MnFeCo2 (space group P4/mmm) by r2SCAN => shear modulus 124 GPa, Young's modulus 310 GPa, Poisson ratio 0.25, density 8.27 g/cm³, hydrostatic bulk modulus 205 GPa, universal anisotropy index 0.30
La3U2O10 (space group P1) by r2SCAN+U => energy above hull 0.0 meV/atom, density 8.23 g/cm³
EuAg2InS4 (space group I-42m) by r2SCAN => states at the Fermi level per eV per atom of its element (Ag 4d) 0.23, states at the Fermi level per eV per atom of its element (Eu 5d) 0.077, states at the Fermi level per eV per atom of its element (Eu 4f) 4.24, states at the Fermi level per eV per atom of its element (In 5s) 0.012, states at the Fermi level per eV per atom of its element (In 5p) 0.028, states at the Fermi level per eV per atom of its element (S 3p) 0.31
tantalum oxytrifluoride (TaOF3) (space group Cmcm) by r2SCAN+rVV10 => bulk modulus 77 GPa
Hf3ZrV8 (space group P3m1) by r2SCAN => states at the Fermi level per eV per atom of its element (Hf 5d) 1.28, states at the Fermi level per eV per atom of its element (Zr 4d) 1.09, states at the Fermi level per eV per atom of its element (V 3d) 1.02
BaRhBi (space group C2/m) by r2SCAN+rVV10 => electrons per atom (filled shells, Bi 6p) 3.9, band centre from the Fermi level (filled shells, Bi 6p) -2.64 eV
TiPd4In3 (space group P4/mmm) by r2SCAN (remark: metallic, and in good metals electrons carry most of the heat) => bulk over shear modulus 3.69, longitudinal sound speed 4.38 km/s, transverse sound speed 1.95 km/s, mean sound speed 2.20 km/s, Debye temperature 255 K, minimum lattice thermal conductivity 0.70 W/(m K)
Rb3Co2PaO6 (space group C2/m) by r2SCAN+U shifted to the HSE06 gap => refractive index at long wavelengths 1.92, electronic permittivity 3.70, refractive index at 589 nm 1.96, birefringence at long wavelengths 0.079, birefringence at 589 nm 0.088, Abbe number 35
iron mononitride (FeN) (space group F-43m) by r2SCAN shifted to the HSE06 gap => refractive index at long wavelengths 3.53, electronic permittivity 12.4, refractive index at 589 nm 4.29, onset of direct absorption at 1 per μm 2.42 eV, computed onset above band gap 0.98 eV, onset of direct absorption at 10 per μm 2.47 eV
PtRhO4 (space group P2/m) by r2SCAN => interband ε2 (3 eV) 6.3, interband ε2 (5 eV) 9.3
NbV5Fe6 (space group Cmmm) by r2SCAN => nearest neighbours (V–Fe) 2.52 Å, nearest neighbours (Nb–Fe) 2.60 Å
CsKGa2I8 (space group R-3) by r2SCAN+rVV10 => mean Bader charge (Cs) 0.85 e, mean Bader charge (K) 0.84 e, mean Bader charge (Ga) 1.05 e, mean Bader charge (I) -0.48 e